[r2SCAN] MgTaVIr3Sb3 (Cm): bulk modulus = 164 GPa
[r2SCAN] Li3Sc3Mo4S14 (P1): bulk modulus = 40 GPa